DFT results

* MgZnSn2O6 in R3, neutral Mg-on-Zn antisite, 40-atom cell, from the pure elements: MACE-MPA-0+D3(BJ) (machine-learned potential) E_f -3.0 eV
* FeCoNi, (001) film, about 12 Å thick (on the ordered crystal's own axes), with Mo for the outermost Fe: PBE magnetization M 1.0 μB/atom